Relaxed structures from a DFT study of O on C's site at the Si core of the basal 90° Shockley partial in SiC (P63mc)

They can include metastable forms and reference structures, such as a clean host or a free molecule. Learned potentials proposed many of the starting structures, and made any amorphous part.

The defect in the dipole's cell (C447OSi448, charge -2), relaxed in r2SCAN:
896
Lattice="19.5304 -20.1947 -1.4829 17.7455 20.1947 1.5496 0 0 12.3107" pbc="T T T"
C 7.017 -2.981 -0.083
Si 5.341 -2.253 -0.098
C 19.114 -17.968 -0.01
Si 20.906 -17.342 -0.019
C 15.694 -15.428 0.011
C 20.989 -15.447 0
Si 17.463 -14.804 0.009
Si 22.779 -14.819 0.002
C 17.502 -12.909 0.023
C 22.819 -12.913 0.023
Si 15.735 -12.283 0.026
Si 21.043 -12.28 0.024
Si 26.391 -12.303 0.044
C 10.429 -10.426 0.029
C 15.736 -10.401 0.038
C 21.055 -10.385 0.038
C 26.402 -10.385 0.047
Si 13.961 -9.788 0.039
Si 19.273 -9.757 0.041
Si 24.622 -9.731 0.044
C 8.649 -7.958 0.006
Si 10.421 -7.365 0.038
C 31.842 -5.327 0.048
Si 6.94 -4.856 -0.031
Si 28.188 -4.565 0.041
C 33.782 -2.817 0.027
C 28.192 -2.613 -0.025
Si 32.02 -2.146 0.036
Si 26.178 -2.038 0.043
C 13.94 -7.906 0.052
C 19.25 -7.861 0.054
C 24.62 -7.817 0.051
C 29.987 -7.827 0.058
Si 15.695 -7.263 0.058
Si 21.023 -7.221 0.054
Si 26.403 -7.152 0.052
C 10.413 -5.513 0.06
C 15.64 -5.378 0.078
C 20.964 -5.334 0.066
C 26.388 -5.236 0.052
Si 12.139 -4.824 0.081
Si 17.387 -4.727 0.077
Si 22.735 -4.672 0.065
C 12.081 -2.937 0.125
C 17.263 -2.835 0.094
C 22.58 -2.787 0.087
Si 15.472 -2.219 0.11
Si 20.769 -2.178 0.089
C 15.237 -0.334 0.136
C 20.527 -0.298 0.097
C 25.769 -0.211 0.101
Si 18.741 0.325 0.101
Si 24.004 0.369 0.082
Si 10.32 -2.41 0.153
Si 13.417 0.278 0.188
C 9.894 -0.576 0.449
C 8.309 -0.559 1.102
Si 7.893 -2.393 1.442
C 2.943 -0.316 1.427
Si 4.765 0.296 1.374
C 4.943 2.188 1.437
Si 6.779 2.772 1.441
Si 18.249 -17.333 1.533
C 23.661 -15.465 1.537
C 18.334 -15.44 1.545
Si 20.112 -14.809 1.543
Si 7.771 -7.357 1.538
C 7.783 -5.499 1.522
C 4.449 -2.876 1.453
Si 2.727 -2.212 1.461
Si 29.234 -2.03 1.546
C 34.908 -0.292 1.541
C 29.683 -0.198 1.502
Si 36.699 0.334 1.532
Si 31.434 0.376 1.533
C 31.596 2.269 1.55
Si 33.36 2.876 1.55
C 6.821 4.682 1.495
Si 10.435 10.442 1.545
C 15.809 12.308 1.536
C 21.105 12.283 1.535
Si 17.593 12.931 1.532
Si 22.877 12.883 1.536
Si 12.257 12.973 1.538
C 17.659 14.823 1.516
C 22.915 14.762 1.514
Si 14.124 15.485 1.522
Si 19.447 15.452 1.508
C 19.573 17.349 1.481
Si 17.83 17.997 1.49
Si 14.831 -14.786 1.552
C 14.859 -12.899 1.563
C 20.155 -12.909 1.56
C 25.491 -12.937 1.576
Si 13.089 -12.285 1.565
Si 18.383 -12.283 1.564
Si 23.715 -12.284 1.567
C 13.088 -10.414 1.575
C 18.39 -10.393 1.577
C 23.729 -10.379 1.579
Si 11.312 -9.818 1.571
Si 16.612 -9.768 1.58
Si 21.944 -9.745 1.58
Si 27.294 -9.732 1.589
C 11.302 -7.953 1.578
C 16.587 -7.878 1.594
C 21.93 -7.843 1.592
C 27.301 -7.805 1.59
Si 13.053 -7.305 1.593
Si 18.351 -7.241 1.596
Si 23.709 -7.192 1.592
Si 29.087 -7.158 1.591
C 13.017 -5.43 1.616
C 18.289 -5.355 1.611
C 23.665 -5.298 1.601
C 29.106 -5.23 1.583
Si 9.545 -4.922 1.601
Si 14.749 -4.756 1.621
Si 20.049 -4.707 1.61
Si 30.942 -4.656 1.579
Si 25.448 -4.62 1.599
C 14.642 -2.862 1.648
C 19.91 -2.818 1.626
C 31.031 -2.765 1.563
C 25.344 -2.733 1.609
Si 18.11 -2.2 1.633
Si 34.699 -2.184 1.559
Si 23.472 -2.138 1.613
C 17.89 -0.315 1.643
C 23.175 -0.269 1.629
Si 21.392 0.341 1.626
Si 26.65 0.51 1.647
C 10.503 2.086 1.645
C 15.922 2.203 1.635
C 21.229 2.235 1.612
C 26.423 2.38 1.595
Si 12.296 2.771 1.64
Si 17.687 2.839 1.62
Si 22.978 2.873 1.604
Si 28.162 2.991 1.557
C 12.232 4.674 1.598
C 17.604 4.729 1.596
C 22.911 4.763 1.59
C 28.178 4.854 1.565
Si 8.626 5.294 1.559
Si 14.016 5.333 1.594
Si 19.373 5.366 1.591
Si 24.663 5.418 1.585
Si 29.945 5.432 1.565
C 8.637 7.226 1.553
C 13.99 7.241 1.573
C 19.335 7.261 1.574
C 24.64 7.296 1.576
C 29.954 7.309 1.574
Si 12.205 7.867 1.566
Si 17.558 7.88 1.571
Si 22.869 7.89 1.573
Si 28.178 7.905 1.574
C 12.211 9.778 1.551
C 17.553 9.771 1.555
C 22.858 9.765 1.56
Si 15.781 10.407 1.551
Si 21.093 10.395 1.553
Si 26.399 10.37 1.566
C 9.559 -3.09 1.663
Si 12.863 -2.263 1.673
Si 16.088 0.309 1.665
C 12.566 -0.378 1.754
Si 10.7 0.185 1.887
Si 7.494 0.208 2.75
C 5.626 -0.358 2.883
Si 6.94 -4.856 3.046
C 7.017 -2.981 2.995
Si 5.341 -2.253 2.979
Si 2.084 0.324 2.977
Si 28.812 0.519 3.018
C 7.685 2.108 2.97
C 2.249 2.217 2.997
Si 4.059 2.832 2.985
Si 5.932 5.341 3.036
Si 22.079 15.421 3.045
C 16.924 17.361 3.036
C 19.113 -17.968 3.069
Si 20.906 -17.342 3.059
C 15.694 -15.428 3.089
C 20.989 -15.447 3.078
Si 17.462 -14.804 3.087
Si 22.779 -14.82 3.08
C 17.502 -12.909 3.101
C 22.818 -12.914 3.102
Si 15.735 -12.283 3.104
Si 21.043 -12.28 3.102
Si 26.391 -12.303 3.122
C 10.429 -10.426 3.107
C 15.736 -10.401 3.116
C 21.055 -10.385 3.116
C 26.402 -10.386 3.125
Si 13.961 -9.788 3.117
Si 19.273 -9.757 3.119
Si 24.621 -9.733 3.122
C 8.649 -7.958 3.083
C 13.94 -7.907 3.13
C 19.25 -7.861 3.132
C 24.619 -7.818 3.13
C 29.981 -7.821 3.13
Si 10.421 -7.365 3.116
Si 15.694 -7.263 3.136
Si 21.023 -7.221 3.133
Si 26.403 -7.157 3.131
C 10.413 -5.513 3.138
C 20.965 -5.333 3.145
C 31.831 -5.321 3.118
C 26.388 -5.243 3.137
Si 22.737 -4.676 3.145
Si 28.187 -4.555 3.122
C 33.764 -2.815 3.097
C 28.18 -2.591 3.11
Si 31.99 -2.145 3.096
C 32.277 -0.266 3.075
Si 34.055 0.346 3.08
C 34.216 2.238 3.087
C 23.851 2.26 3.144
C 29.012 2.388 3.092
Si 9.541 2.695 3.137
Si 20.345 2.852 3.148
Si 25.57 2.943 3.136
Si 30.762 2.927 3.092
C 9.526 4.63 3.116
C 14.927 4.712 3.138
C 20.264 4.741 3.131
C 25.541 4.819 3.123
C 30.816 4.809 3.102
Si 11.318 5.3 3.128
Si 16.703 5.355 3.131
Si 22.026 5.379 3.126
Si 27.3 5.444 3.109
C 11.31 7.223 3.107
C 16.668 7.254 3.112
C 21.991 7.268 3.112
C 27.294 7.314 3.112
Si 9.531 7.873 3.093
Si 14.885 7.873 3.109
Si 20.219 7.882 3.11
Si 25.52 7.9 3.112
C 9.539 9.794 3.082
C 14.886 9.772 3.093
C 20.209 9.768 3.095
C 25.512 9.766 3.105
Si 13.11 10.417 3.088
Si 18.443 10.403 3.091
Si 23.741 10.38 3.096
C 13.139 12.325 3.077
C 18.465 12.299 3.073
C 23.743 12.256 3.08
Si 14.931 12.944 3.073
Si 20.241 12.917 3.071
C 14.997 14.836 3.061
C 20.3 14.807 3.051
Si 16.796 15.466 3.053
C 15.639 -5.379 3.155
Si 12.138 -4.824 3.158
Si 17.387 -4.727 3.154
C 12.081 -2.937 3.203
C 17.26 -2.836 3.17
C 22.607 -2.79 3.156
Si 10.32 -2.41 3.23
Si 15.47 -2.22 3.187
Si 20.78 -2.18 3.16
Si 26.202 -2.045 3.152
C 15.235 -0.334 3.213
C 20.543 -0.299 3.166
C 25.795 -0.217 3.195
Si 18.748 0.324 3.174
Si 24.023 0.363 3.17
C 13.233 2.171 3.19
C 18.587 2.218 3.159
Si 15.008 2.819 3.17
Si 13.416 0.278 3.265
C 9.894 -0.576 3.527
C 8.309 -0.559 4.179
C 4.449 -2.876 4.531
Si 7.893 -2.393 4.52
Si 2.727 -2.212 4.539
C 2.943 -0.316 4.505
Si 4.765 0.296 4.452
C 4.943 2.188 4.515
Si 6.779 2.772 4.519
Si 18.248 -17.333 4.611
C 23.661 -15.465 4.615
C 18.333 -15.44 4.623
Si 14.828 -14.789 4.631
Si 20.112 -14.809 4.621
C 14.858 -12.901 4.641
C 20.155 -12.909 4.638
Si 13.088 -12.286 4.644
Si 18.383 -12.283 4.642
Si 23.715 -12.284 4.645
Si 11.312 -9.819 4.648
Si 7.77 -7.357 4.616
C 7.783 -5.499 4.6
C 31.03 -2.764 4.642
Si 34.699 -2.184 4.627
Si 29.233 -2.031 4.641
C 34.906 -0.292 4.619
C 29.674 -0.196 4.575
Si 36.698 0.334 4.61
Si 31.431 0.377 4.608
C 31.595 2.269 4.629
Si 33.36 2.876 4.628
Si 28.162 2.99 4.64
C 6.821 4.682 4.573
C 28.178 4.853 4.646
Si 8.626 5.293 4.637
Si 29.945 5.432 4.644
C 8.637 7.225 4.63
Si 12.204 7.867 4.644
Si 17.558 7.88 4.648
Si 22.869 7.889 4.648
C 12.209 9.779 4.628
C 17.553 9.771 4.632
C 22.858 9.765 4.636
Si 10.433 10.446 4.62
Si 15.782 10.407 4.628
Si 21.093 10.394 4.631
Si 26.399 10.37 4.644
C 15.811 12.307 4.613
C 21.105 12.283 4.613
Si 17.594 12.931 4.609
Si 22.877 12.883 4.614
Si 12.252 12.977 4.611
C 17.661 14.822 4.593
C 22.915 14.762 4.592
Si 14.116 15.486 4.595
Si 19.448 15.452 4.585
C 19.575 17.349 4.558
Si 17.833 17.997 4.566
C 18.026 19.893 4.55
C 25.491 -12.937 4.654
C 13.088 -10.415 4.653
C 18.39 -10.394 4.655
C 23.729 -10.38 4.658
Si 16.612 -9.769 4.658
Si 21.944 -9.745 4.658
Si 27.294 -9.732 4.667
C 11.302 -7.953 4.656
C 16.587 -7.878 4.672
C 21.93 -7.843 4.67
C 27.301 -7.806 4.671
Si 13.053 -7.306 4.67
Si 18.351 -7.241 4.674
Si 23.709 -7.192 4.672
Si 29.087 -7.159 4.666
C 13.017 -5.43 4.693
C 18.289 -5.355 4.689
C 23.665 -5.298 4.682
C 29.106 -5.23 4.662
Si 9.545 -4.922 4.678
Si 14.749 -4.756 4.698
Si 20.049 -4.707 4.687
Si 30.942 -4.656 4.654
Si 25.448 -4.621 4.682
C 9.559 -3.09 4.741
C 14.642 -2.862 4.726
C 19.911 -2.818 4.694
C 25.346 -2.733 4.697
Si 18.11 -2.2 4.706
Si 23.473 -2.138 4.698
C 17.89 -0.315 4.714
C 23.175 -0.269 4.707
Si 16.088 0.309 4.739
Si 21.392 0.341 4.702
C 10.503 2.086 4.722
C 15.922 2.203 4.711
C 21.229 2.235 4.688
C 26.422 2.379 4.68
Si 12.296 2.771 4.717
Si 17.687 2.839 4.694
Si 22.978 2.873 4.681
C 12.232 4.674 4.675
C 17.604 4.729 4.672
C 22.911 4.763 4.665
Si 14.016 5.333 4.672
Si 19.373 5.366 4.666
Si 24.663 5.418 4.66
C 13.99 7.241 4.651
C 19.335 7.26 4.65
C 24.64 7.295 4.651
C 29.954 7.309 4.652
Si 28.178 7.904 4.652
Si 12.862 -2.262 4.751
C 12.566 -0.378 4.832
Si 26.635 0.511 4.776
Si 10.7 0.185 4.965
Si 7.494 0.208 5.828
C 5.626 -0.358 5.961
C 7.685 2.108 6.048
C 19.113 -17.968 6.146
Si 20.906 -17.342 6.137
Si 6.94 -4.856 6.124
C 7.017 -2.981 6.073
Si 5.341 -2.253 6.057
Si 2.084 0.324 6.054
Si 28.793 0.506 6.088
C 2.249 2.216 6.075
Si 4.059 2.831 6.063
Si 5.932 5.341 6.114
C 13.139 12.324 6.149
Si 14.931 12.943 6.148
Si 20.241 12.917 6.148
C 14.997 14.836 6.132
C 20.3 14.807 6.128
Si 22.079 15.421 6.123
Si 16.796 15.466 6.127
C 16.924 17.362 6.107
C 15.691 -15.431 6.167
C 20.989 -15.447 6.156
Si 17.461 -14.806 6.165
Si 22.779 -14.82 6.158
C 17.501 -12.91 6.178
C 22.819 -12.913 6.18
Si 15.734 -12.285 6.182
Si 21.043 -12.28 6.18
Si 26.391 -12.303 6.2
C 10.429 -10.426 6.184
C 15.736 -10.402 6.194
C 21.055 -10.385 6.195
C 26.403 -10.385 6.204
Si 13.961 -9.788 6.194
Si 19.273 -9.757 6.197
Si 24.622 -9.731 6.2
C 8.649 -7.958 6.161
C 13.94 -7.907 6.207
C 19.25 -7.861 6.211
C 24.62 -7.817 6.209
C 29.987 -7.828 6.201
Si 10.421 -7.365 6.194
Si 15.694 -7.263 6.214
Si 21.023 -7.221 6.212
Si 26.403 -7.153 6.211
C 10.413 -5.513 6.216
C 15.64 -5.378 6.233
C 20.964 -5.333 6.224
C 31.842 -5.327 6.187
C 26.388 -5.237 6.221
Si 12.138 -4.824 6.236
Si 17.387 -4.727 6.232
Si 22.735 -4.672 6.225
Si 28.188 -4.568 6.203
C 17.263 -2.835 6.247
C 22.583 -2.787 6.225
C 33.783 -2.817 6.166
C 28.192 -2.615 6.247
Si 20.77 -2.178 6.231
Si 32.022 -2.146 6.157
C 20.528 -0.298 6.235
C 32.268 -0.265 6.154
Si 18.741 0.325 6.247
Si 34.051 0.347 6.158
C 18.582 2.219 6.234
C 34.215 2.238 6.165
C 23.841 2.268 6.225
C 29.004 2.373 6.176
Si 9.541 2.695 6.215
Si 15.009 2.819 6.247
Si 20.339 2.854 6.222
Si 25.562 2.95 6.218
Si 30.757 2.919 6.173
C 9.526 4.63 6.193
C 14.928 4.712 6.215
C 20.263 4.743 6.206
C 25.538 4.824 6.2
C 30.812 4.803 6.181
Si 11.318 5.3 6.205
Si 16.704 5.354 6.208
Si 22.023 5.385 6.199
Si 27.298 5.444 6.189
C 11.31 7.223 6.185
C 16.669 7.253 6.19
C 21.99 7.272 6.187
C 27.293 7.314 6.19
Si 9.531 7.873 6.17
Si 14.885 7.873 6.187
Si 20.219 7.883 6.186
Si 25.519 7.899 6.189
C 9.539 9.793 6.158
C 14.886 9.771 6.17
C 20.209 9.769 6.172
C 25.512 9.766 6.183
Si 13.111 10.417 6.164
Si 18.442 10.403 6.168
Si 23.741 10.38 6.174
C 18.465 12.299 6.151
C 23.743 12.256 6.157
C 12.081 -2.937 6.281
Si 10.32 -2.41 6.308
Si 15.472 -2.219 6.264
Si 26.18 -2.042 6.265
C 15.236 -0.334 6.289
C 25.769 -0.212 6.293
Si 13.417 0.278 6.342
Si 24.002 0.37 6.258
C 13.234 2.171 6.267
C 9.894 -0.576 6.604
C 8.309 -0.559 7.257
Si 4.765 0.296 7.529
C 4.448 -2.876 7.608
Si 7.893 -2.393 7.598
Si 2.726 -2.212 7.616
C 2.943 -0.316 7.582
C 4.943 2.188 7.593
Si 6.779 2.772 7.597
C 19.573 17.349 7.635
Si 17.83 17.997 7.642
C 18.026 19.893 7.627
Si 18.248 -17.334 7.688
C 23.661 -15.465 7.692
C 18.333 -15.441 7.7
Si 14.825 -14.792 7.708
Si 20.111 -14.809 7.699
C 14.856 -12.903 7.719
C 20.154 -12.909 7.716
C 25.491 -12.937 7.732
Si 13.088 -12.287 7.721
Si 18.383 -12.284 7.719
Si 23.715 -12.283 7.724
C 13.088 -10.415 7.73
C 18.389 -10.394 7.733
C 23.73 -10.376 7.737
Si 11.312 -9.819 7.726
Si 16.612 -9.769 7.735
Si 21.945 -9.743 7.736
Si 27.295 -9.733 7.745
C 11.302 -7.953 7.733
C 16.587 -7.878 7.75
C 21.932 -7.842 7.749
C 27.307 -7.804 7.746
Si 7.77 -7.357 7.694
Si 13.053 -7.305 7.748
Si 23.712 -7.186 7.75
Si 29.098 -7.179 7.737
C 7.783 -5.499 7.677
C 29.134 -5.255 7.722
Si 30.971 -4.665 7.721
C 31.094 -2.773 7.691
Si 34.7 -2.184 7.706
Si 29.34 -2.063 7.677
C 34.905 -0.292 7.695
C 29.642 -0.221 7.678
Si 36.698 0.334 7.687
Si 31.416 0.37 7.693
C 31.59 2.262 7.708
Si 33.356 2.872 7.707
Si 28.151 2.981 7.724
C 6.821 4.682 7.651
C 22.903 4.776 7.738
C 28.175 4.848 7.724
Si 8.626 5.293 7.715
Si 14.017 5.333 7.749
Si 19.373 5.367 7.744
Si 24.659 5.421 7.738
Si 29.94 5.428 7.723
C 8.637 7.226 7.708
C 13.991 7.24 7.728
C 19.336 7.261 7.728
C 24.639 7.298 7.729
C 29.953 7.306 7.73
Si 12.205 7.867 7.721
Si 17.558 7.88 7.726
Si 22.868 7.89 7.726
Si 28.177 7.904 7.73
C 12.211 9.778 7.705
C 17.553 9.771 7.71
C 22.857 9.765 7.714
Si 10.436 10.441 7.695
Si 15.781 10.407 7.706
Si 21.092 10.395 7.709
Si 26.399 10.37 7.722
C 15.809 12.308 7.69
C 21.105 12.283 7.691
Si 17.593 12.931 7.687
Si 22.877 12.883 7.691
Si 12.257 12.972 7.684
C 17.659 14.823 7.669
C 22.915 14.762 7.67
Si 14.124 15.485 7.667
Si 19.447 15.452 7.663
Si 18.351 -7.241 7.752
C 13.017 -5.429 7.771
C 18.289 -5.354 7.767
C 23.669 -5.296 7.764
Si 9.545 -4.922 7.756
Si 14.749 -4.755 7.776
Si 20.048 -4.706 7.765
Si 25.444 -4.587 7.762
C 9.559 -3.09 7.819
C 14.644 -2.861 7.803
C 19.912 -2.815 7.774
C 25.267 -2.719 7.76
Si 12.863 -2.262 7.828
Si 18.111 -2.198 7.785
Si 23.447 -2.133 7.77
C 17.89 -0.313 7.793
C 23.129 -0.263 7.778
Si 16.088 0.309 7.817
Si 21.366 0.344 7.773
C 10.504 2.086 7.8
C 15.921 2.204 7.789
C 21.215 2.24 7.762
C 26.407 2.386 7.756
Si 12.297 2.771 7.795
Si 17.687 2.839 7.773
Si 22.958 2.892 7.754
C 12.232 4.674 7.753
C 17.604 4.729 7.75
C 12.567 -0.378 7.91
Si 26.58 0.508 7.886
Si 10.701 0.185 8.043
Si 7.494 0.208 8.905
C 5.626 -0.358 9.038
Si 5.341 -2.253 9.135
Si 2.084 0.324 9.132
C 7.685 2.108 9.125
Si 4.059 2.831 9.141
C 19.114 -17.968 9.223
Si 20.906 -17.342 9.214
C 15.692 -15.431 9.244
C 20.989 -15.447 9.233
Si 17.461 -14.806 9.242
Si 22.779 -14.82 9.235
C 8.649 -7.958 9.239
Si 6.94 -4.856 9.202
C 7.017 -2.981 9.15
C 32.271 -0.27 9.229
Si 34.053 0.345 9.234
Si 28.71 0.472 9.202
C 2.249 2.216 9.152
C 34.215 2.236 9.242
Si 30.745 2.91 9.249
Si 5.932 5.341 9.191
Si 9.532 7.873 9.247
C 9.541 9.795 9.236
C 14.886 9.772 9.247
Si 13.111 10.417 9.242
Si 18.442 10.403 9.246
C 13.138 12.326 9.228
C 18.464 12.299 9.229
C 23.743 12.256 9.235
Si 14.931 12.944 9.226
Si 20.241 12.917 9.226
C 14.996 14.838 9.211
C 20.299 14.807 9.206
Si 22.079 15.421 9.2
Si 16.796 15.466 9.206
C 16.923 17.362 9.187
C 17.501 -12.91 9.256
C 22.818 -12.913 9.257
Si 15.734 -12.284 9.259
Si 21.043 -12.28 9.257
Si 26.391 -12.303 9.277
C 10.429 -10.426 9.262
C 15.736 -10.402 9.271
C 21.055 -10.385 9.271
C 26.404 -10.385 9.281
Si 13.961 -9.788 9.271
Si 19.273 -9.757 9.274
Si 24.628 -9.726 9.277
C 13.94 -7.906 9.285
C 19.25 -7.861 9.288
C 24.632 -7.802 9.286
C 29.987 -7.828 9.285
Si 10.421 -7.365 9.271
Si 15.695 -7.262 9.291
Si 21.022 -7.22 9.289
Si 26.423 -7.137 9.287
C 10.413 -5.513 9.293
C 15.64 -5.378 9.31
C 20.961 -5.333 9.301
C 31.841 -5.322 9.273
C 26.44 -5.181 9.292
Si 12.139 -4.824 9.314
Si 17.387 -4.726 9.309
Si 22.732 -4.673 9.3
Si 28.295 -4.643 9.276
O 28.872 -2.928 9.255
C 17.264 -2.834 9.326
C 22.584 -2.788 9.311
C 33.782 -2.818 9.252
Si 15.473 -2.219 9.343
Si 20.77 -2.176 9.315
Si 32.022 -2.151 9.253
Si 26.105 -1.905 9.319
C 20.525 -0.294 9.321
Si 18.739 0.326 9.329
Si 23.911 0.425 9.327
C 13.234 2.172 9.345
C 18.581 2.22 9.314
C 23.801 2.308 9.299
C 28.995 2.356 9.251
Si 9.542 2.695 9.292
Si 15.009 2.819 9.325
Si 20.337 2.855 9.304
Si 25.545 2.95 9.294
C 9.526 4.63 9.271
C 14.928 4.712 9.293
C 20.262 4.744 9.286
C 25.532 4.827 9.278
C 30.809 4.797 9.258
Si 11.318 5.3 9.283
Si 16.705 5.354 9.286
Si 22.023 5.384 9.281
Si 27.294 5.443 9.265
C 11.31 7.223 9.262
C 16.669 7.254 9.268
C 21.99 7.272 9.268
C 27.292 7.314 9.267
Si 14.885 7.873 9.264
Si 20.219 7.883 9.265
Si 25.519 7.9 9.267
C 20.208 9.769 9.25
C 25.512 9.766 9.261
Si 23.741 10.38 9.252
C 12.081 -2.937 9.358
Si 10.32 -2.41 9.386
C 15.237 -0.333 9.368
C 25.619 -0.102 9.357
Si 13.417 0.278 9.42
C 9.894 -0.575 9.682
C 8.309 -0.559 10.335
Si 4.765 0.296 10.607
C 4.448 -2.876 10.686
Si 7.893 -2.393 10.675
Si 2.726 -2.212 10.694
C 2.943 -0.316 10.66
C 29.656 -0.228 10.725
C 4.943 2.188 10.67
Si 6.779 2.772 10.674
C 6.821 4.682 10.728
C 17.659 14.824 10.748
C 22.915 14.762 10.747
Si 19.447 15.452 10.741
C 19.573 17.349 10.713
Si 17.83 17.997 10.721
C 18.025 19.893 10.705
Si 18.249 -17.333 10.765
C 23.661 -15.465 10.77
C 18.334 -15.44 10.778
Si 14.829 -14.788 10.785
Si 20.112 -14.809 10.776
C 14.858 -12.901 10.796
C 20.154 -12.909 10.793
C 25.491 -12.936 10.809
Si 13.089 -12.286 10.797
Si 18.383 -12.283 10.796
Si 23.715 -12.282 10.8
C 13.088 -10.414 10.807
C 18.39 -10.394 10.81
C 23.73 -10.376 10.811
Si 11.312 -9.818 10.803
Si 16.612 -9.768 10.812
Si 21.945 -9.743 10.812
Si 27.295 -9.732 10.822
C 11.302 -7.953 10.811
C 16.587 -7.878 10.827
C 21.932 -7.842 10.824
C 27.307 -7.803 10.825
Si 7.77 -7.357 10.772
Si 13.053 -7.305 10.825
Si 18.351 -7.241 10.829
Si 23.712 -7.186 10.825
Si 29.098 -7.177 10.83
C 7.783 -5.499 10.755
C 13.017 -5.429 10.849
C 18.289 -5.354 10.845
C 23.668 -5.296 10.83
C 29.134 -5.253 10.832
Si 9.545 -4.922 10.834
Si 20.048 -4.705 10.843
Si 30.971 -4.663 10.822
Si 25.444 -4.585 10.831
C 31.089 -2.772 10.823
Si 34.7 -2.184 10.79
Si 29.326 -2.063 10.816
C 34.907 -0.292 10.773
Si 36.698 0.334 10.765
Si 31.421 0.367 10.765
Si 26.6 0.51 10.85
C 21.215 2.24 10.848
C 31.591 2.26 10.782
C 26.408 2.392 10.831
Si 22.958 2.892 10.843
Si 33.357 2.871 10.783
Si 28.151 2.985 10.791
C 12.232 4.675 10.831
C 17.604 4.729 10.829
C 22.903 4.776 10.828
C 28.175 4.851 10.799
Si 8.627 5.294 10.792
Si 14.017 5.333 10.827
Si 19.373 5.367 10.823
Si 24.66 5.421 10.818
Si 29.941 5.429 10.798
C 8.637 7.226 10.786
C 13.991 7.24 10.806
C 19.335 7.261 10.807
C 24.639 7.298 10.808
C 29.953 7.307 10.807
Si 12.205 7.867 10.799
Si 17.558 7.88 10.804
Si 22.868 7.89 10.806
Si 28.177 7.904 10.807
C 12.212 9.778 10.783
C 17.553 9.772 10.788
C 22.857 9.765 10.793
Si 10.436 10.441 10.776
Si 15.781 10.407 10.784
Si 21.092 10.395 10.786
Si 26.399 10.37 10.799
C 15.809 12.308 10.768
C 21.104 12.283 10.769
Si 17.593 12.932 10.765
Si 22.877 12.883 10.769
Si 12.257 12.973 10.766
Si 14.126 15.485 10.75
Si 14.749 -4.755 10.854
C 9.559 -3.09 10.896
C 14.644 -2.861 10.881
C 19.912 -2.815 10.856
C 25.259 -2.718 10.863
Si 12.863 -2.262 10.906
Si 18.111 -2.198 10.865
Si 23.443 -2.133 10.854
C 17.89 -0.313 10.875
C 23.125 -0.263 10.87
Si 16.088 0.309 10.897
Si 21.364 0.344 10.867
C 10.504 2.086 10.878
C 15.921 2.204 10.868
Si 12.297 2.771 10.873
Si 17.687 2.839 10.852
C 12.567 -0.378 10.987
Si 10.701 0.185 11.12
Si 7.494 0.208 11.983
C 5.626 -0.358 12.116
Si 2.084 0.324 12.21
C 7.685 2.108 12.203
C 2.249 2.217 12.23
Si 4.059 2.831 12.218
C 32.276 -0.266 12.307
Si 34.055 0.347 12.312
Si 28.785 0.503 12.277
C 34.217 2.238 12.319
C 29.007 2.376 12.32
Si 30.757 2.919 12.323
C 9.526 4.631 12.349
C 30.813 4.804 12.335
Si 5.932 5.341 12.269
Si 27.297 5.445 12.341
C 11.31 7.223 12.34
C 16.669 7.254 12.346
C 21.99 7.273 12.348
C 27.293 7.315 12.345
Si 9.532 7.873 12.326
Si 14.885 7.873 12.342
Si 20.219 7.884 12.344
Si 25.519 7.9 12.346
C 9.541 9.795 12.315
C 14.886 9.772 12.325
C 20.208 9.769 12.328
C 25.512 9.767 12.339
Si 13.11 10.417 12.321
Si 18.442 10.404 12.324
Si 23.741 10.38 12.33
C 13.138 12.326 12.308
C 18.464 12.299 12.307
C 23.743 12.256 12.313
Si 14.931 12.944 12.306
Si 20.241 12.917 12.304
C 14.996 14.838 12.293
C 20.299 14.807 12.284
Si 22.079 15.421 12.278
Si 16.796 15.466 12.285
C 16.924 17.362 12.267
C 13.234 2.171 12.423
C 18.582 2.22 12.394
C 23.842 2.267 12.374
Si 9.542 2.696 12.37
Si 15.009 2.819 12.403
Si 20.339 2.855 12.385
Si 25.562 2.95 12.368
C 14.928 4.712 12.371
C 20.263 4.744 12.366
C 25.537 4.825 12.358
Si 11.318 5.3 12.361
Si 16.704 5.354 12.365
Si 22.023 5.385 12.363
C 18.026 19.893 13.783
